Mn4ZrSi2 (P42/mnm) by r2SCAN meta-GGA => net magnetic moment μ 0.00 Bohr magnetons per atom